Computed values

Calculations on the reaction Mo(acac)2* + Hacac(g) → Mo(acac)3* + 0.5 H2(g) at the added Mo atom (originally bonded to 4 Mo) on Mo(110) with an adatom (1.75 nm² cell) with RPBE//r2SCAN+rVV10 (remark: not checked against measurements; a state may be metastable) yield a reaction energy ΔE for taking up the ligand of -0.69 eV.